Relaxed structures from a DFT study of these cases:
- a Si dangling bond (backed by two Si and one O) with Al in place of the Si near the interface of HfO2/SiO2 on Si(001)
- a Si dangling bond (backed by two Si and one O) near the interface of HfO2/SiO2 on Si(001)

They can include metastable forms and reference structures, such as a clean host or a free molecule. Learned potentials proposed many of the starting structures, and made any amorphous part.

A periodic cell (AlH3Hf33O130Si121, charge +1, net moment 1 μB), relaxed in r2SCAN:
288
Lattice="10.8885 0 0 0 10.8885 0 1.0762 -0.3654 37.9438" pbc="T T T"
O 2.834 2.789 0.137
Si 4.042 3.884 0.25
O 8.355 8.107 0.182
Si 9.488 9.272 0.224
Si 1.982 7.013 0.305
Si 1.553 1.82 0.39
Si 7.51 1.799 0.538
Si 7.259 6.946 0.462
Si 9.182 3.59 0.573
Al 4.006 9.317 0.63
Si 0.259 8.147 1.522
Si 2.769 0.193 1.62
Si 5.681 2.8 1.633
Si 8.507 0.029 1.69
Si 3.043 5.484 1.701
Si 8.343 5.383 1.795
Si 5.754 8.156 1.764
Si 0.088 2.818 1.858
Si 4.278 1.423 2.975
Si 9.803 6.816 2.987
Si 1.541 9.553 2.964
Si 7.083 9.589 3.05
Si 6.937 4.116 3.141
Si 1.584 4.185 3.06
Si 4.366 6.815 3.108
Si 9.796 1.309 3.174
Si 5.645 0.047 4.369
Si 8.361 2.72 4.434
Si 2.944 2.772 4.393
Si 0.231 5.511 4.439
Si 2.935 8.216 4.367
Si 8.437 8.184 4.386
Si 0.271 -0.036 4.485
Si 5.659 5.476 4.533
Si 4.303 9.564 5.749
Si 1.619 1.389 5.78
Si 6.994 1.378 5.774
Si 4.268 4.105 5.812
Si 9.748 4.107 5.764
Si 1.59 6.87 5.769
Si 7.072 6.851 5.796
Si 9.762 9.517 5.802
Si 8.375 0.013 7.118
Si 0.225 2.743 7.133
Si 5.652 2.744 7.145
Si 2.924 5.498 7.142
Si 5.675 8.207 7.136
Si 2.966 0.034 7.159
Si 8.406 5.463 7.164
Si 0.23 8.176 7.17
Si 4.327 1.394 8.524
Si 9.728 1.378 8.478
Si 1.574 4.132 8.489
Si 7.014 4.098 8.5
Si 4.309 6.83 8.496
Si 9.758 6.823 8.533
Si 1.59 9.546 8.503
Si 7.04 9.561 8.503
Si 11.069 -0.006 9.837
Si 2.966 2.8 9.843
Si 5.705 0.039 9.876
Si 8.359 2.721 9.864
Si 5.661 5.462 9.871
Si 11.108 5.457 9.891
Si 2.965 8.197 9.87
Si 8.38 8.189 9.884
Si 1.574 1.394 11.079
Si 9.694 4.1 11.202
Si 1.595 6.834 11.222
Si 7.002 6.83 11.231
Si 4.367 9.55 11.206
Si 7.036 1.371 11.294
Si 4.328 4.118 11.278
Si 9.716 9.55 11.272
Si 2.977 0.1 12.419
Si 11.071 2.668 12.447
Si 2.973 5.527 12.616
Si 8.349 5.472 12.595
Si 5.691 8.196 12.647
Si 11.117 8.183 12.592
Si 8.337 -0.029 12.708
Si 5.686 2.741 12.672
Si 1.536 4.056 13.72
Si 1.677 9.616 13.754
Si 4.288 1.324 13.948
Si 9.794 1.333 13.933
Si 9.743 6.826 13.947
Si 7.02 4.13 14.044
Si 4.258 6.934 14.054
Si 7.009 9.495 14.17
Si 2.627 2.531 15.084
Si 10.949 5.193 15.097
Si 0.563 0.189 15.182
Si 8.736 2.971 15.21
Si 3.282 8.785 15.242
Si 5.849 5.777 15.33
Si 5.103 10.415 15.263
Si 8.248 7.856 15.48
O 1.571 1.399 15.613
O 9.854 4.088 15.681
O 7.064 6.774 15.766
H 0.856 5.82 16.173
O 3.05 3.353 16.414
O 8.184 2.184 16.526
O 11.201 10.246 16.57
H 5.383 -0.039 16.661
O 5.094 5.433 16.727
O 2.488 8.654 16.696
O 8.915 8.113 16.958
Si 1.283 9.364 17.556
O 6.472 3.572 17.849
Si 7.847 2.731 18.019
Si 2.582 3.395 17.969
O 10.024 5.92 17.975
O 1.058 3.989 18.078
Si 5.307 4.661 18.128
Si 9.784 7.508 18.207
O 11.225 8.245 18.233
O 9.214 3.484 18.501
O 2.675 1.903 18.558
O 3.822 4.22 18.642
Si 10.492 4.508 18.654
O 1.966 10.271 18.7
O 7.41 1.532 18.98
O 5.95 5.58 19.291
Si 2.068 0.775 19.532
O 8.994 7.743 19.626
O 0.566 1.296 19.886
O 6.658 10.084 19.976
O 10.716 4.77 20.218
Si 7.522 0.557 20.256
O 9.124 0.28 20.406
Si 6.382 5.2 20.811
O 2.936 0.598 20.873
Si 10.38 1.049 21.045
O 7.824 4.54 21.074
Si 9.188 8.004 21.224
Hf 5.988 8.817 21.315
O 5.276 4.167 21.431
O 6.378 6.676 21.504
O 10.363 8.967 21.565
O 7.08 1.212 21.654
O 3.244 5.768 21.653
Hf 9.709 4.478 21.832
O 10.02 2.433 21.887
O 4.137 8.241 21.867
O 9.313 6.595 22.076
O 1.539 7.707 22.139
O 7.851 8.588 22.05
O 2.844 3.152 22.162
Si 3.879 4.377 22.187
O 11.025 0.291 22.326
Si 3.003 7.195 22.359
O 5.376 10.294 22.574
Hf 3.144 1.046 22.791
O 11.285 4.827 23.139
Hf 0.682 9.243 23.113
Hf 7.573 6.652 23.331
O 2.572 9.966 23.28
Hf 6.57 0.858 23.541
O 4.897 1.973 23.584
O 1.578 1.822 23.724
O 3.829 4.614 23.843
O 6.461 5.022 23.811
Hf 10.423 1.548 23.949
O 8.851 4.875 23.941
O 8.398 1.995 24.002
O 3.336 7.22 24.035
O 5.869 7.63 24.03
Hf 4.424 9.205 24.122
Hf 1.836 3.837 24.166
O 11.452 7.837 24.649
Hf 10.42 6.042 24.728
O 10.623 10.61 24.724
O 8.721 7.464 24.783
O 6.207 10.154 24.889
O 3.704 0.347 25.049
Hf 7.493 3.618 25.005
Hf 5.029 5.935 24.974
O 10.986 3.083 25.248
O 6.572 1.679 25.547
O 1.368 5.488 25.461
Hf 4.533 2.21 25.72
O 2.705 3.018 25.89
O 5.577 4.022 25.92
Hf 2.144 7.326 25.998
O 3.703 8.781 26.023
O 6.688 6.279 26.314
O 3.748 6.032 26.497
O 8.59 9.775 26.515
O 9.775 5.997 26.601
Hf 6.806 -0.242 26.754
O 1.441 0.782 26.841
Hf 8.284 7.593 26.777
Hf 10.508 10.427 26.777
O 7.983 3.762 26.9
O 1.266 9.126 26.858
Hf 3.006 10.481 26.895
O 9.91 1.46 27.023
Hf 0.921 2.721 27.142
O 4.678 0.893 27.347
O 6.484 8.817 27.552
Hf 6.494 4.92 27.881
O 9.959 7.947 28.011
O 1.928 6.905 28.059
O 7.253 1.133 28.189
O 10.375 3.915 28.196
O 2.225 3.79 28.308
Hf 8.861 2.498 28.368
O 4.889 3.664 28.437
Hf 3.361 5.473 28.474
O 8.007 6.175 28.541
Hf 9.939 5.857 28.736
O 5.206 6.388 28.839
O 2.757 9.72 28.855
O 10.604 10.337 28.863
Hf 11.708 8.516 28.962
Hf 5.581 1.879 29.19
O 0.908 1.866 29.342
O 7.28 3.471 29.395
Hf 5.749 8.327 29.38
O 5.389 10.478 29.651
O 3.713 1.504 29.893
O 11.051 6.941 30.105
Hf 2.342 2.967 30.184
O 9.258 1.882 30.268
O 2.891 5.113 30.365
O 7.362 8.206 30.365
Hf 3.586 10.358 30.51
Hf 10.881 0.491 30.573
O 9.515 4.665 30.728
O 4.386 8.467 30.886
O 0.91 9.364 30.873
O 5.837 2.498 31.229
Hf 7.909 3.243 31.38
O 1.928 0.855 31.602
O 1.037 3.691 31.636
Si 10.558 4.505 31.94
Si 7.691 8.408 31.932
O 3.485 3.38 32.059
O 7.063 4.927 32.075
Hf 11.143 7.866 32.112
O 2.373 7.212 32.246
O 9.152 7.848 32.201
O 9.864 0.092 32.27
O 7.44 9.955 32.311
Hf 2.492 5.183 32.429
Si 4.814 2.597 32.497
O 7.793 1.713 32.633
O 11.213 5.815 32.607
O 3.196 9.836 32.703
O 6.483 7.592 32.754
Si 8.392 0.249 32.91
O 4.242 1.12 32.89
O 4.707 5.94 32.933
Hf 4.033 7.947 32.943
Si 2.73 0.474 32.986
O 9.744 3.59 33.049
Si 6.356 5.939 33.081
O 5.428 3.316 33.831
O 11.188 8.717 33.912
O 1.913 0.783 34.313
O 2.401 5.174 34.396
O 8.249 0.069 34.541
O 7.164 5.841 34.505
Si 9.966 3.445 34.702
O 3.395 7.586 34.811
O 11.489 2.894 35.055
O 9.24 7.476 35.241
O 3.475 2.546 35.333
O 8.779 2.519 35.264
O 9.626 4.919 35.261
Si 10.746 8.137 35.336
Si 1.938 1.975 35.416
Si 5.101 2.804 35.352
Si 8.473 6.062 35.447
Si 2.411 6.423 35.413
Si 7.798 1.25 35.539
O 6.182 1.574 35.522
O 11.802 6.975 35.727
O 5.439 3.817 36.596
O 10.808 9.23 36.579
O 1.829 1.31 36.899
O 2.808 5.813 36.881
O 8.129 0.779 37.05
O 7.874 5.983 36.965
H 10.767 3.665 37.203
O 4.045 7.855 37.817

A periodic cell (AlH3Hf33O130Si121, charge +2), relaxed in r2SCAN:
288
Lattice="10.8885 0 0 0 10.8885 0 1.0762 -0.3654 37.9438" pbc="T T T"
O 2.833 2.798 0.162
Si 4.042 3.891 0.236
O 8.357 8.113 0.206
Si 9.491 9.276 0.21
Si 1.986 7.013 0.288
Si 1.552 1.824 0.379
Si 7.262 6.947 0.449
Si 7.513 1.803 0.521
Si 9.188 3.597 0.558
Al 4.016 9.329 0.613
Si 0.263 8.15 1.521
Si 2.771 0.198 1.623
Si 5.684 2.805 1.631
Si 8.509 0.035 1.687
Si 3.044 5.489 1.702
Si 8.349 5.384 1.797
Si 5.758 8.158 1.764
Si 0.086 2.824 1.861
Si 4.281 1.429 2.968
Si 9.807 6.82 2.979
Si 1.54 9.558 2.959
Si 7.085 9.594 3.041
Si 6.937 4.121 3.137
Si 1.585 4.189 3.052
Si 4.364 6.823 3.101
Si 9.793 1.316 3.171
Si 5.648 0.052 4.37
Si 8.359 2.726 4.44
Si 2.945 2.776 4.395
Si 0.23 5.513 4.441
Si 2.933 8.222 4.371
Si 8.439 8.187 4.387
Si 0.27 -0.03 4.486
Si 5.658 5.481 4.532
Si 4.305 9.569 5.745
Si 1.618 1.393 5.777
Si 6.994 1.381 5.774
Si 4.269 4.111 5.809
Si 9.748 4.112 5.763
Si 1.59 6.871 5.767
Si 7.072 6.854 5.792
Si 9.763 9.521 5.799
Si 8.376 0.016 7.122
Si 0.225 2.747 7.139
Si 5.653 2.749 7.149
Si 2.924 5.5 7.146
Si 5.676 8.211 7.139
Si 2.967 0.038 7.162
Si 8.405 5.466 7.168
Si 0.23 8.179 7.174
Si 4.326 1.398 8.523
Si 9.728 1.381 8.478
Si 1.574 4.135 8.49
Si 7.015 4.101 8.501
Si 4.311 6.834 8.495
Si 9.758 6.827 8.532
Si 1.59 9.549 8.501
Si 7.04 9.562 8.503
Si 11.069 -0.004 9.843
Si 5.704 0.041 9.881
Si 8.358 2.723 9.873
Si 2.965 2.802 9.85
Si 5.661 5.465 9.878
Si 11.108 5.46 9.896
Si 2.965 8.2 9.875
Si 8.379 8.191 9.891
Si 1.575 1.395 11.081
Si 9.695 4.104 11.204
Si 1.595 6.837 11.223
Si 7.002 6.832 11.235
Si 4.369 9.55 11.207
Si 7.034 1.372 11.298
Si 4.328 4.12 11.282
Si 9.716 9.552 11.274
Si 2.977 0.101 12.43
Si 11.072 2.669 12.458
Si 2.971 5.53 12.623
Si 8.349 5.472 12.607
Si 11.116 8.183 12.599
Si 8.335 -0.029 12.716
Si 5.685 2.743 12.682
Si 5.692 8.198 12.658
Si 1.534 4.062 13.724
Si 1.678 9.613 13.755
Si 9.794 1.332 13.934
Si 4.289 1.325 13.955
Si 7.019 4.13 14.049
Si 9.744 6.826 13.953
Si 4.255 6.938 14.056
Si 7.009 9.497 14.178
Si 2.624 2.537 15.096
Si 10.952 5.196 15.113
Si 0.562 0.186 15.195
Si 8.735 2.966 15.226
Si 5.844 5.777 15.345
Si 3.28 8.787 15.257
Si 5.106 10.421 15.278
Si 8.251 7.857 15.495
O 1.567 1.401 15.604
O 9.856 4.086 15.674
O 7.064 6.775 15.756
H 0.862 5.823 16.185
O 3.043 3.359 16.418
O 8.182 2.176 16.53
O 11.202 10.238 16.571
H 5.395 -0.033 16.672
O 5.086 5.44 16.733
O 2.482 8.648 16.699
O 8.917 8.113 16.963
Si 1.281 9.359 17.571
O 6.467 3.574 17.824
Si 7.839 2.73 18.028
Si 2.576 3.396 17.981
O 10.021 5.917 17.966
O 1.052 3.989 18.073
Si 5.306 4.659 18.137
Si 9.781 7.502 18.22
O 11.222 8.239 18.236
O 9.209 3.486 18.492
O 2.671 1.9 18.551
O 3.82 4.221 18.643
Si 10.486 4.508 18.662
O 1.97 10.273 18.698
O 7.391 1.536 18.984
O 5.958 5.575 19.29
Si 2.069 0.777 19.54
O 8.986 7.737 19.628
O 0.566 1.295 19.884
O 6.656 10.08 19.972
O 10.712 4.774 20.219
Si 7.518 0.553 20.258
O 9.124 0.285 20.386
Si 6.385 5.199 20.816
O 2.942 0.597 20.872
Si 10.376 1.048 21.043
O 7.827 4.534 21.067
Si 9.186 8.004 21.228
Hf 5.987 8.819 21.321
O 5.276 4.166 21.427
O 6.383 6.677 21.502
O 10.367 8.965 21.55
O 3.244 5.764 21.649
O 7.085 1.205 21.657
Hf 9.706 4.476 21.84
O 10.018 2.433 21.881
O 4.135 8.238 21.856
O 9.311 6.594 22.076
O 1.538 7.704 22.134
O 7.853 8.593 22.053
O 2.847 3.148 22.159
Si 3.88 4.374 22.186
O 11.014 0.287 22.323
Si 3.003 7.193 22.355
O 5.369 10.297 22.575
Hf 3.148 1.044 22.797
O 11.286 4.827 23.136
Hf 0.682 9.24 23.108
Hf 7.573 6.656 23.335
O 2.569 9.964 23.276
Hf 6.57 0.856 23.545
O 4.899 1.974 23.586
O 1.576 1.82 23.719
O 3.829 4.613 23.841
O 6.462 5.023 23.807
Hf 10.421 1.545 23.949
O 8.852 4.873 23.937
O 8.397 1.996 24
O 3.336 7.22 24.031
O 5.867 7.632 24.025
Hf 4.42 9.205 24.122
Hf 1.837 3.835 24.164
O 11.453 7.834 24.644
Hf 10.421 6.04 24.727
O 10.624 10.607 24.721
O 8.724 7.464 24.783
O 6.205 10.152 24.889
O 3.702 0.347 25.044
Hf 7.492 3.617 25.003
Hf 5.028 5.935 24.97
O 10.986 3.083 25.244
O 6.573 1.677 25.548
O 1.369 5.486 25.459
Hf 4.533 2.212 25.721
O 2.704 3.016 25.887
O 5.577 4.022 25.917
Hf 2.143 7.324 25.995
O 3.702 8.78 26.021
O 6.688 6.277 26.31
O 3.748 6.031 26.495
O 8.589 9.773 26.513
O 9.775 5.993 26.6
Hf 6.805 -0.246 26.753
O 1.439 0.782 26.84
Hf 8.283 7.592 26.776
Hf 10.507 10.426 26.773
O 7.982 3.759 26.899
O 1.264 9.124 26.855
Hf 3.004 10.481 26.891
O 9.909 1.459 27.018
Hf 0.919 2.72 27.137
O 4.675 0.891 27.346
O 6.487 8.81 27.551
Hf 6.492 4.918 27.877
O 9.958 7.943 28.01
O 1.923 6.901 28.056
O 7.251 1.128 28.189
O 10.374 3.911 28.196
O 2.224 3.787 28.307
Hf 8.859 2.495 28.363
O 4.887 3.658 28.432
Hf 3.359 5.472 28.468
O 8.006 6.171 28.539
Hf 9.937 5.854 28.731
O 5.204 6.383 28.837
O 2.754 9.715 28.85
O 10.602 10.334 28.861
Hf 11.707 8.514 28.956
Hf 5.579 1.876 29.184
O 0.906 1.862 29.344
O 7.276 3.467 29.393
Hf 5.751 8.322 29.376
O 5.384 10.469 29.645
O 3.714 1.498 29.897
O 11.048 6.94 30.106
Hf 2.342 2.963 30.179
O 9.254 1.877 30.267
O 2.89 5.112 30.364
O 7.364 8.204 30.365
Hf 3.582 10.352 30.503
Hf 10.879 0.488 30.568
O 9.512 4.659 30.73
O 4.386 8.46 30.886
O 0.913 9.362 30.87
O 5.838 2.49 31.228
Hf 7.908 3.237 31.372
O 1.928 0.852 31.604
O 1.039 3.689 31.635
Si 10.559 4.501 31.937
Si 7.691 8.408 31.93
O 3.486 3.378 32.058
O 7.065 4.922 32.077
Hf 11.141 7.861 32.098
O 2.371 7.21 32.248
O 9.151 7.849 32.21
O 9.865 0.088 32.271
O 7.437 9.955 32.312
Hf 2.491 5.181 32.418
Si 4.813 2.594 32.492
O 7.795 1.715 32.644
O 11.211 5.812 32.607
O 3.201 9.834 32.706
O 6.483 7.59 32.753
Si 8.393 0.248 32.905
O 4.242 1.123 32.906
O 4.707 5.937 32.934
Hf 4.035 7.946 32.932
Si 2.733 0.471 32.983
O 9.75 3.585 33.052
Si 6.356 5.937 33.075
O 5.428 3.317 33.828
O 11.198 8.709 33.909
O 1.916 0.78 34.315
O 2.396 5.167 34.394
O 8.252 0.065 34.541
O 7.164 5.841 34.504
Si 9.967 3.443 34.697
O 3.399 7.585 34.813
O 11.488 2.893 35.067
O 3.477 2.546 35.35
O 8.783 2.52 35.276
Si 5.101 2.802 35.341
O 9.63 4.916 35.267
O 9.245 7.474 35.252
Si 10.753 8.131 35.326
Si 1.939 1.976 35.408
Si 8.477 6.059 35.435
Si 2.413 6.422 35.399
Si 7.799 1.25 35.528
O 6.184 1.577 35.53
O 11.809 6.977 35.744
O 5.437 3.819 36.592
O 10.808 9.231 36.574
O 1.828 1.311 36.9
O 2.816 5.81 36.875
O 8.124 0.776 37.048
O 7.878 5.981 36.962
H 10.787 3.688 37.201
O 4.05 7.859 37.826

A periodic cell (AlH3Hf33O130Si121, charge -2), relaxed in r2SCAN:
288
Lattice="10.8885 0 0 0 10.8885 0 1.0762 -0.3654 37.9438" pbc="T T T"
O 2.836 2.782 0.091
O 8.36 8.092 0.139
Si 4.039 3.878 0.284
Si 1.984 7.02 0.345
Si 9.484 9.265 0.262
Si 1.563 1.815 0.422
Si 7.26 6.949 0.498
Si 7.508 1.797 0.589
Si 9.173 3.577 0.615
Al 3.986 9.291 0.696
Si 0.257 8.147 1.544
Si 2.772 0.189 1.634
Si 8.505 0.018 1.713
Si 5.672 2.798 1.655
Si 3.044 5.482 1.72
Si 8.335 5.382 1.81
Si 5.756 8.155 1.786
Si 0.094 2.809 1.87
Si 4.272 1.423 3.005
Si 9.799 6.812 3.015
Si 1.54 9.557 2.991
Si 1.582 4.181 3.088
Si 4.371 6.81 3.138
Si 7.085 9.581 3.086
Si 9.799 1.302 3.198
Si 6.929 4.115 3.167
Si 5.641 0.042 4.377
Si 8.359 2.715 4.425
Si 2.942 2.772 4.402
Si 2.937 8.217 4.363
Si 8.44 8.179 4.398
Si 0.268 -0.041 4.499
Si 0.232 5.511 4.45
Si 5.655 5.47 4.549
Si 1.621 1.386 5.795
Si 6.996 1.379 5.78
Si 4.264 4.098 5.831
Si 9.741 4.1 5.77
Si 7.074 6.849 5.814
Si 1.595 6.875 5.777
Si 9.761 9.509 5.821
Si 4.298 9.558 5.761
Si 8.375 0.012 7.106
Si 0.221 2.741 7.122
Si 5.653 2.739 7.137
Si 2.923 5.497 7.133
Si 5.672 8.207 7.128
Si 2.969 0.029 7.154
Si 8.407 5.456 7.156
Si 0.234 8.173 7.168
Si 4.328 1.391 8.523
Si 9.724 1.378 8.472
Si 1.57 4.131 8.482
Si 7.014 4.093 8.497
Si 4.305 6.832 8.492
Si 9.758 6.819 8.53
Si 1.593 9.542 8.504
Si 7.04 9.561 8.496
Si 11.065 -0.006 9.812
Si 8.36 2.721 9.84
Si 2.964 2.8 9.814
Si 5.658 5.459 9.845
Si 5.704 0.032 9.858
Si 11.107 5.453 9.872
Si 2.969 8.196 9.852
Si 8.38 8.191 9.856
Si 1.573 1.395 11.057
Si 9.694 4.095 11.187
Si 1.597 6.832 11.207
Si 7.004 6.828 11.206
Si 4.37 9.544 11.197
Si 7.04 1.37 11.275
Si 4.326 4.116 11.257
Si 9.714 9.55 11.251
Si 2.977 0.099 12.377
Si 11.071 2.664 12.408
Si 8.35 5.473 12.547
Si 5.684 2.741 12.632
Si 2.975 5.523 12.587
Si 5.693 8.187 12.613
Si 11.116 8.187 12.558
Si 8.342 -0.031 12.677
Si 1.535 4.049 13.693
Si 1.678 9.621 13.727
Si 4.283 1.328 13.91
Si 9.796 1.337 13.91
Si 9.738 6.825 13.913
Si 7.023 4.134 14.003
Si 4.261 6.932 14.032
Si 7.014 9.488 14.137
Si 2.627 2.525 15.042
Si 10.94 5.189 15.047
Si 0.567 0.196 15.143
Si 8.736 2.985 15.158
Si 3.287 8.787 15.196
Si 5.098 10.409 15.207
Si 5.86 5.774 15.286
Si 8.245 7.852 15.437
O 1.576 1.4 15.61
O 9.85 4.094 15.68
O 7.064 6.773 15.768
H 0.839 5.815 16.136
O 3.06 3.334 16.395
O 8.171 2.211 16.495
H 5.374 -0.047 16.611
O 11.204 10.263 16.556
O 5.129 5.401 16.706
O 2.498 8.662 16.677
O 8.914 8.107 16.938
Si 1.291 9.373 17.515
Si 2.591 3.388 17.936
O 6.466 3.54 17.923
Si 7.86 2.719 17.992
O 10.035 5.924 17.988
O 1.066 3.981 18.075
Si 5.31 4.653 18.11
Si 9.792 7.518 18.173
O 11.229 8.26 18.218
O 9.219 3.479 18.499
O 2.682 1.91 18.567
O 3.82 4.224 18.626
Si 10.498 4.501 18.63
O 1.966 10.268 18.693
O 7.472 1.491 18.949
O 5.935 5.581 19.289
Si 2.073 0.769 19.517
O 9.011 7.749 19.616
O 0.57 1.288 19.89
O 6.67 10.071 19.971
Si 7.54 0.544 20.239
O 10.716 4.747 20.209
O 9.135 0.25 20.435
Si 6.376 5.188 20.798
O 2.933 0.598 20.873
Si 10.392 1.037 21.049
O 7.82 4.532 21.078
Si 9.194 7.991 21.211
Hf 5.992 8.8 21.296
O 5.274 4.157 21.435
O 6.371 6.657 21.509
O 7.085 1.211 21.631
O 10.359 8.953 21.591
O 3.246 5.759 21.671
Hf 9.713 4.468 21.816
O 10.026 2.42 21.892
O 4.137 8.233 21.864
O 7.851 8.566 22.038
O 9.316 6.581 22.068
O 2.838 3.15 22.169
Si 3.882 4.366 22.197
O 1.541 7.697 22.151
O 11.039 0.284 22.334
Si 3.008 7.191 22.368
O 5.412 10.263 22.563
Hf 3.144 1.045 22.793
O 11.279 4.815 23.142
Hf 0.687 9.24 23.122
Hf 7.573 6.639 23.324
O 2.579 9.96 23.275
Hf 6.59 0.85 23.523
O 4.919 1.962 23.554
O 1.573 1.819 23.734
O 6.456 5.014 23.82
O 3.837 4.596 23.857
O 8.846 4.873 23.947
Hf 10.424 1.545 23.952
O 8.402 1.994 23.997
O 3.34 7.214 24.041
O 5.873 7.621 24.033
Hf 4.431 9.209 24.123
Hf 1.837 3.828 24.175
Hf 10.418 6.038 24.727
O 11.45 7.836 24.657
O 10.628 10.608 24.733
O 8.717 7.462 24.778
O 6.201 10.154 24.893
O 3.703 0.346 25.038
Hf 7.484 3.61 25.008
Hf 5.03 5.936 24.985
O 10.981 3.079 25.256
O 6.569 1.684 25.534
O 1.367 5.49 25.46
Hf 4.514 2.209 25.681
O 2.688 3.027 25.914
O 5.574 4.028 25.943
Hf 2.142 7.327 26.011
O 3.704 8.775 26.026
O 6.684 6.291 26.32
O 3.744 6.034 26.507
O 8.581 9.788 26.517
O 9.78 6.008 26.603
Hf 6.774 -0.23 26.757
Hf 8.282 7.61 26.775
Hf 10.501 10.426 26.788
O 1.44 0.784 26.855
O 7.983 3.771 26.9
O 1.266 9.13 26.866
Hf 3.016 10.488 26.893
O 9.911 1.462 27.035
Hf 0.923 2.722 27.154
O 4.702 0.906 27.341
O 6.498 8.816 27.563
Hf 6.494 4.929 27.885
O 9.96 7.965 28.008
O 1.927 6.913 28.067
O 7.258 1.146 28.19
O 10.373 3.926 28.199
O 2.216 3.806 28.322
Hf 8.859 2.506 28.372
O 4.875 3.719 28.485
Hf 3.372 5.478 28.493
O 8.009 6.187 28.543
Hf 9.941 5.868 28.737
O 5.21 6.412 28.844
O 2.753 9.732 28.866
O 10.603 10.346 28.875
Hf 0.821 8.524 28.972
Hf 5.575 1.897 29.175
O 0.906 1.877 29.351
O 7.28 3.484 29.394
Hf 5.751 8.344 29.387
O 5.394 10.497 29.652
O 3.708 1.516 29.879
O 11.046 6.95 30.105
Hf 2.342 2.981 30.194
O 9.259 1.891 30.269
O 2.883 5.128 30.378
O 7.362 8.219 30.376
Hf 3.591 10.374 30.517
Hf 10.881 0.501 30.584
O 9.517 4.672 30.733
O 4.389 8.486 30.892
O 0.9 9.371 30.885
O 5.832 2.516 31.226
Hf 7.905 3.253 31.388
O 1.93 0.862 31.602
O 1.035 3.694 31.647
Si 7.692 8.414 31.945
Si 10.555 4.508 31.952
O 3.486 3.388 32.062
O 7.06 4.94 32.078
Hf 11.146 7.878 32.14
O 9.154 7.849 32.198
O 9.862 0.108 32.277
O 2.373 7.219 32.252
O 7.447 9.96 32.324
Si 4.817 2.607 32.506
Hf 2.491 5.189 32.452
O 7.785 1.716 32.62
O 11.215 5.821 32.609
O 3.19 9.843 32.705
O 6.485 7.599 32.763
Si 8.391 0.261 32.928
O 4.245 1.119 32.865
O 4.71 5.95 32.937
Si 2.73 0.483 32.992
Hf 4.029 7.954 32.964
O 9.738 3.598 33.057
Si 6.36 5.945 33.098
O 5.429 3.318 33.839
O 11.169 8.734 33.923
O 1.912 0.792 34.312
O 2.412 5.19 34.405
O 7.166 5.846 34.512
O 8.246 0.085 34.551
Si 9.965 3.451 34.724
O 3.391 7.593 34.811
O 11.491 2.896 35.046
O 9.232 7.482 35.228
O 8.767 2.526 35.251
O 3.473 2.552 35.305
O 9.624 4.931 35.259
Si 1.94 1.975 35.44
Si 5.1 2.811 35.378
Si 2.409 6.431 35.444
Si 10.733 8.15 35.362
O 6.179 1.573 35.514
Si 8.469 6.071 35.479
Si 7.796 1.257 35.574
O 11.792 6.975 35.695
O 5.442 3.822 36.606
O 10.813 9.231 36.596
O 1.84 1.303 36.904
O 2.794 5.826 36.899
O 7.867 5.989 36.98
O 8.135 0.794 37.069
H 10.724 3.63 37.221
O 4.048 7.849 37.803
